Q: What does SCAN+rVV10 give for Al on the Si site (Al_Si) (next to 6 Ni and 2 Si) in orthorhombic ordered NiGe0.25Si0.75 in Cmc21 (16.7% Al-doped)?
A: The electronic DOS in a window of about ±0.4 eV centered on the Fermi energy is 0.258 states/eV per atom.

Task: estimate the r2SCAN+SOC result for neutral interstitial H (H_i) in orthorhombic AuBa3 in Cmcm (24 atoms per supercell).
Answer: electronic DOS in a window of about ±0.4 eV centered on the Fermi energy 1.071 states/eV per atom